{"compound": "Mg2PdAl", "space_group": "P63/mmc", "method": "EAM (force field)", "lowest ω_opt(Γ) (< 0 if imaginary) [cm^-1]": -52.97}